Crystal	Space group	Theory	Result
TiMn5Al4	P4/mmm, tetragonal	r²SCAN	partial DOS of Ti 3d states at EF per eV and Ti atom 0.60; partial DOS of Mn 3d states at EF per eV and Mn atom 0.58; partial DOS of Al 3p states at EF per eV and Al atom 0.19
C14H16N2S2	P21/c	HSE06	calculated VBM–CBM gap 4.37 eV
Mg2AgGaAl	P21/m, monoclinic	r²SCAN	C_abs/V of a small sphere in water (400–700 nm) 7.6 μm²/μm³; C_abs/V of a small sphere in water (700–1350 nm) 3.8 μm²/μm³
Ag2SnSbSe4	I4/mmm	r2SCAN+rVV10	mean energy of the filled antimony 5s states measured from the Fermi level -9.00 eV; antimony 5p occupation number per atom 2.6; selenium 4p occupation number per atom 4.6; mean energy of the filled selenium 4p states measured from the Fermi level -3.22 eV
ordered Ba0.5Ca0.5Si	Amm2, orthorhombic	r²SCAN	calculated VBM–CBM gap 0.00 eV
AlB12H12	P-1, triclinic	r2SCAN+rVV10	aluminum 3p occupation number per atom 1.1; occupied Al 3p band center relative to the valence band maximum -5.81 eV; boron 2p occupation number per atom 2.4; occupied B 2p band center relative to the valence band maximum -5.04 eV; hydrogen 1s occupation number per atom 0.9; occupied H 1s band center relative to the valence band maximum -5.00 eV
BaRhPtGe2	I-4m2, tetragonal	r²SCAN	⟨q_Bader⟩(Ba) 1.30 e; ⟨q_Bader⟩(Rh) -0.40 e; ⟨q_Bader⟩(Pt) -0.84 e; ⟨q_Bader⟩(Ge) -0.03 e
HfVB4	P6/mmm	r²SCAN	interband part of Im ε(ω) at a photon energy of 3 eV 13; interband part of Im ε(ω) at a photon energy of 5 eV 8.6
C14 Laves phase ThMn2	-	r²SCAN	unscreened Drude ħω_p 2.67 eV; minimum Drude plasma frequency over polarization directions 2.54 eV; lowest volume plasmon energy Ep 13.96 eV; plasmonic quality factor −ε1/ε2 at 633 nm 0.28; opaque-surface solar absorptance α_sol 35 %; light transmittance τv of a 10 nm layer 18 %
CuAu6Zn8	R-3, rhombohedral	r²SCAN	DOS at EF with SOC 0.31 per eV per atom
Sr2HoReO6	Fm-3m, cubic	r²SCAN	mean Sr Bader volume 17.5 Å^3; mean Ho Bader volume 12.1 Å^3; mean Re Bader volume 9.9 Å^3; mean O Bader volume 13.9 Å^3
InSe	I4/mmm	r²SCAN	CIELAB lightness L* 75; CIE 1976 a* coordinate -3; b* value 2; CIELAB chroma C* 4
Ca3Al3SbSi2O14	P321, trigonal	r²SCAN	main component Vzz of the EFG tensor at Ca -1.61 ×10²¹ V/m²; Ca-site field-gradient asymmetry parameter 0.50; abs(CQ) for Ca 1.59 MHz; Ca NQR frequency ν_NQR (highest line) 0.331 MHz; main component Vzz of the EFG tensor at Al -2.10 ×10²¹ V/m²; Al-site field-gradient asymmetry parameter 0.15
NaCdInCl6	P-31c, trigonal	r2SCAN+rVV10	average electron effective mass 0.52 m₀
Ba2CuFe2F14	C2/c, monoclinic	r2SCAN+U	formation energy from the elements -2.79 eV per atom
CrIr5P	P4/mmm, tetragonal	r2SCAN+SOC	magnetocrystalline anisotropy K 4.86 MJ/m³; anisotropy energy E_ani 3.0 meV per magnetic atom; magnetic polarization J (spin only) 0.15 T